DFT results

Q: What does HSE06 give for a F-for-O substitution (next to 1 Al, 1 Ga and 2 Sc) in AlGa₂O₆Sc (C2/c) (doped with 4.17% fluorine)?
A: The computed widest gap near the Fermi level is 4.579 eV and the computed gap between filled and empty levels is 0.000 eV.

Task: estimate the mTASK result for neutral interstitial O in Al₂Ga₂InN₅ (Imm2) (supercell size: 30 atoms).
Answer: computed widest gap near the Fermi level 2.809 eV and computed gap between filled and empty levels 2.809 eV